Within rev-vdW-DF2, the barrier-top configuration for P diffusion into stepped Rh(211) (1.4 P atoms/nm², between its most stable site on the surface and that 2.15 to 4.3 Å deep) is found to have a frozen-host vibration frequency of the phosphorus atom for the softer of its two modes transverse to the path of 438 cm-1 and a frequency ν of the stiffer of the two P vibrations perpendicular to the diffusion path, host held fixed of 451 cm-1.
Within harmonic transition-state theory on rev-vdW-DF2, the dissociation of adsorbed CH₂ into adsorbed CH and H on the Si/Ti-terminated Ti₅Si₃(0001) surface (remark: this method missed its lab check on barriers; the program warned about an electronic state) is found to have a log10 of the rate constant of the forward reaction in s⁻¹ at 200 °C of 7.9, a log10 of the rate constant of the forward reaction in s⁻¹ at 300 °C of 8.8, a log10 of the rate constant of the forward reaction in s⁻¹ at 400 °C of 9.3 and a log₁₀(k_−1/s⁻¹), reverse step, per site with θ = 1 for each reacting adsorbate, T = 300 °C of -0.3.
One Cl2 molecule in bond-switching model of amorphous SiO₂ at normal density (at one cell's bottleneck, in a ring of 8 Si and 8 O atoms, centred 2.41 Å from the nearest atom of the undisturbed glass, closest contact Cl to O 2.65 Å) was studied in r2SCAN+rVV10 (remark: the glass is a bond-switching model), where its length of the diffusive jump over the energy barrier equals 3.3 angstrom, its largest net host-atom displacement for the hop across the barrier equals 0.5 angstrom, its Em of that single hop from its higher-energy site (coarser settings) equals 0.28 eV and its energy barrier for that single jump from its lower-energy side at coarser settings equals 0.96 eV.
Within HSE06-D3(BJ)//r2SCAN+rVV10, the reaction O-H* + O-ZrCl3* → (O)2ZrCl2* + HCl (later ligand exchange; following O-H* + ZrCl4 → O-ZrCl3* + HCl; the grafted Zr is bonded to one O and two OH of the surface) on hydroxylated hexagonal-phase La₂O₃ (0001) (OH coverage = 10.0 nm⁻²) (1.20 nm² cell) (remark: r2SCAN+rVV10 missed its lab check on barriers; a lower path may exist; may be largely strain; other bonds change too) is found to have an activation barrier of 1.85 eV and a reverse barrier height with respect to an intermediate of 0.88 eV.
Within r2SCAN, an In atom (with a share of the trapped electrons; neighbours O at 2.03, 2.10 and 2.21 Å; nearest metal In at 2.71 Å; 3.85 Å from the defect) at interstitial H (charge -1; as a hydroxyl; nearest metals Zn at 2.4 Å, Zn at 2.7 Å, In at 2.7 Å, In at 2.9 Å and In at 2.9 Å) in amorphous indium gallium zinc oxide with an atomic ratio of In:Ga:Zn = 3:1:1 (remark: such values missed their lab check, which had only other elements; a learned potential made the glass; metals trap two of the electrons, and in HSE06 such forms are almost never as stable as charge +1; includes a lasting rearrangement of the glass) is found to have a quadrupole coupling constant C_Q of ¹¹⁵In of 272 MHz and an EFG asymmetry parameter η of 0.69.
Within ωB97X-D3(BJ), the GeH₃I + HI → GeH₂I₂ + H₂ protolysis transition state in the gas phase (singlet path) is found to have an imag. freq. (abs. value) of 760 cm-1, a r_Ge–H (extra reactant–reactant bond) of 1.89 angstrom, a Mayer bond order of the additional Ge–H bond between the two reactants of 0.23 and a Hirshfeld charge of the first reactant fragment of 0.26 e.
SiHN(C(CH₃)(NCH₃))(CH₃) on the Ni/Si-terminated (010) surface of NiSi (axes b < a < c) was studied in rev-vdW-DF2, where its C–C bond length in the adsorbate equals 1.53 angstrom, its internal N-Si bond length of the adsorbate equals 1.79 angstrom and its internal Si-H bond length of the adsorbate equals 1.50 angstrom.
(001)-oriented polar orthorhombic Hf₀.₅Zr₀.₅O₂ (space group Pca2_1) between short-circuited zirconium-terminated ZrB₂(0001) electrodes (8 cation planes thick, ordered alloy, AlB2-type ZrB2 strained to fit the film, abrupt single-domain model, polarization counted from cubic fluorite) was studied in TASK on r2SCAN+rVV10 geometries (remark: the same calculation in HSE06 missed its lab check; the film became distorted at an interface), where its electron barrier Φe at the interface with negative bound polarization charge equals 1.20 eV and its φBn at the interface where P points from the film into the electrode equals 0.41 eV.
Ru(CO)₅* → Ru(CO)₄* + CO* on Al-terminated RuAl(100) with 3.1 CH₃CH(CH₂)CH₃ nm⁻² preadsorbed (1.61 nm² cell) was studied in harmonic transition-state theory on optB88-vdW//rev-vdW-DF2 (remark: the same calculation in rev-vdW-DF2 missed its lab check on clean surfaces' barriers; may be too fast, as any rise to the separated fragments isn't counted), where its log10 of the rate constant of the forward reaction in s⁻¹ at 200 °C equals 5.0, its log10 of the rate constant of the forward reaction in s⁻¹ at 300 °C equals 6.5, its log10 of the rate constant of the forward reaction in s⁻¹ at 400 °C equals 7.6 and its common logarithm of the reaction probability per surface collision from the gas phase at 300 °C, layer blocking not included equals 0.0.
the reaction HCHO* → HCO* + H* on Ir(111) precovered with 7.8 CO per nm² (1.03 nm² cell) was studied in optB88-vdW//rev-vdW-DF2 (remark: the same calculation in rev-vdW-DF2 missed its lab check on clean surfaces' barriers; the layer rearranges into a higher form than its reference, and a lower one may exist; the saddle is mainly another motion than the bond's breaking; the clean surface's value is doubtful), where its ETS(covered) − ETS(clean), both relative to the gas phase equals 0.38 eV.
Within PBEsol, the band of the N-H stretch of NH bonded to two Si (5 modes per cell) at the reacting site before the step N-H* + HfCl4 → N-HfCl3* + HCl on NH₂/NH-terminated β-Si₃N₄(10-10) (4.5 NH₂ nm⁻², 4.5 NH nm⁻²) (1.3 nm² cell) (remark: not checked against measurements) is found to have an IR intensity per cell with the field normal to the surface of 16 km/mol.
gaseous Ru(dmae) (name: (2-dimethylaminoethoxo)ruthenium) was studied in binary-encounter-Bethe (BEB) theory on G0W0 levels//ωB97X-D3(BJ) (remark: not checked against measurements; a ground state's spin is unsure), where its 8 eV total electron ionisation (EI) cross-section equals 1.57 Å², its 10 eV total electron ionisation (EI) cross-section equals 3.27 Å², its 12 eV total electron ionisation (EI) cross-section equals 5.10 Å², its 15 eV total electron ionisation (EI) cross-section equals 7.95 Å², its 20 eV total electron ionisation (EI) cross-section equals 13.1 Å² and its 30 eV total electron ionisation (EI) cross-section equals 20.0 Å².
Within PBEsol, W randomly substituted for Rh in rhodium aluminide (RhAl) (Pm-3m) (2.8 per 100 lattice sites, or 6% of the Rh sites) is found to have a density of states at the Fermi level of 0.23 states/(eV atom).
Within rev-vdW-DF2, *HCHO → *CH₂ + *O on CH₃*-precovered Ru(0001), 5.9 CH₃* nm⁻² (1.02 nm² cell) (remark: this method missed its lab check on clean surfaces' barriers) is found to have an activation energy (Ea) relative to the adsorbed reactant state of 0.86 eV, a reverse barrier referenced to the products adsorbed separately of 1.78 eV and an ETS(covered) − ETS(clean), both relative to the gas phase of 0.27 eV.
Within RPBE on r2SCAN+rVV10 geometries, a w-Al₀.₆₇Sc₀.₃₃N(0001) capacitor (Mo(110) electrodes, shorted, V = 0) (8 cation planes thick, ordered alloy with zigzag chains of the rarer cation, bcc Mo strained to fit the film, abrupt single-domain model, with Ru in place of the metal of the electrode's first plane at its top interface, polarized away from the top interface) (remark: not checked against measurements; an electrode reconstructed) is found to have a change in the top-interface n-type Schottky barrier height relative to the unmodified interface of 0.48 eV.
Pd at the coincidence interface of Mo(110) with Ru(0001) (one solute atom per 1.05 nm², matched at 15:16 surface cells, rotated by 24.7°, Ru strained by 3% and 0.9%) was studied in r2SCAN (remark: this method missed its lab check; an idealized interface, with no sites tried inside the Ru), where its solute-induced change in the work of separation per solute atom in the Rice-Wang model, solute on the Mo side after fracture (negative = embrittling) equals -0.61 eV and its areal change in interface separation energy caused by the solute, solute left on the Mo surface equals -0.09 J m-2.
Within HSE06 on r2SCAN geometries, ZnSe (F-43m) with Cu on 6.25% of the Zn sites (1.4×10²¹ cm⁻³) (periodic array of neutral dopants, at the undoped r2SCAN lattice, no spin-orbit coupling) (remark: not checked against measurements) is found to have a mean energy of the lowest minority-spin Cu d level in the valence band (above the valence band edge) of -0.470 eV, a bottom of the lowest minority-spin Cu d level in the valence band (above the valence band edge) of -0.470 eV, a top of the lowest minority-spin Cu d level in the valence band (above the valence band edge) of -0.470 eV, a filling of the lowest minority-spin Cu d level in the valence band of 100 % and a share on Cu of the lowest minority-spin Cu d level in the valence band of 41 %.
trivalent Si center back-bonded to two N atoms and one O atom near the Si(001)/Si₄O₅N₂ interface (1.9 Å into the amorphous Si4O5N2 from interface 1, total charge 0, reaction: Si-H + H2S → Si-SH + H2) was studied in r2SCAN + transition-state theory with a kT/h prefactor (remark: one path at one site in one model; an end point may not be fully relaxed; the products have a lower arrangement; not checked against measurements), where its base-10 logarithm of the reverse rate constant (s⁻¹) including zero-point energy at 125 °C equals -12.6 and its base-10 logarithm of the reverse rate constant (s⁻¹) including zero-point energy at 400 °C equals -2.0.
Within PBEsol, a single Cu adatom on monolayer h-BN under 1.5% of biaxial tension (remark: the same calculation in r2SCAN+rVV10 missed its lab check on metal adatoms) is found to have an adsorption energy relative to the free atom (negative = bound) of -0.517 eV.
An O atom (bonded to 1 In, 1 Ga and 1 Zn; 3.67 Å from the defect) at interstitial H (charge -1; as H on metal; nearest metals Ga at 1.5 Å, In at 2.3 Å, Ga at 3.4 Å, Ga at 3.7 Å and Zn at 3.8 Å) in amorphous indium gallium zinc oxide with an atomic ratio of In:Ga:Zn = 3:2:1 was studied in r2SCAN (remark: not checked against measurements; a learned potential made the glass; usually not the lowest form at this charge; includes a lasting rearrangement of the glass; without the cell's charged background, about 0.2 eV higher per unit of positive charge; with the core hole its sign may differ), where its initial-state O 1s core-level binding energy shift relative to the O average in the defect-free film equals 0.44 eV and its O 1s binding energy shift in the initial-state approximation, relative to the same atom without the defect equals -0.04 eV.
Within HSE06, Ir on Sn's site in rutile SnO2 (P42/mnm) (in its lowest form at each charge) (remark: the supercell may bias an open shell's anisotropy; not checked against measurements) is found to have a ∂E^f/∂ε_biax, (001) plane, tensile ε > 0, q = +1, EF = VBM of 110 meV/% and a formation energy strain slope, uniaxial tension ∥ [100], q = +1, EF − E_VBM = 0 of 23 meV/%.
wz-ZnS with a cation-site Mg concentration of 50% (stress-free, one quasi-random Zn24Mg24S48 cell) was studied in r2SCAN (remark: the same calculation in HSE06 missed its lab check), where its calculated E_gap (counting any defect levels) equals 3.35 eV.
the gas-phase abstraction SiH(N(CH3)2)3 + NH2 → Si(N(CH3)2)3 + NH3 was studied in ωB97M-V//ωB97X-D3(BJ), where its ΔH_rxn at 298 K equals -46.1 kJ/mol, its molar Gibbs energy change on reaction at 100 °C and a pressure of 1 bar equals -52.6 kJ/mol, its molar Gibbs energy change on reaction at 200 °C and a pressure of 1 bar equals -54.0 kJ/mol, its molar Gibbs energy change on reaction at 300 °C and a pressure of 1 bar equals -55.2 kJ/mol and its molar Gibbs energy change on reaction at 400 °C and a pressure of 1 bar equals -56.2 kJ/mol.
Within r2SCAN, Mn diffusion by exchange with a vacancy in vanadium aluminum carbide (V₂AlC) (P6₃/mmc) (on Al's site, paired with a vacancy of Al) is found to have a local magnetic moment on Mn in the transition state of 3.56 μ_B, a V_rel (saddle point) of 1.6 Å³, a shortest Mn–Al separation in the transition-state geometry of 2.47 angstrom and a shortest Mn–V separation in the transition-state geometry of 2.48 angstrom.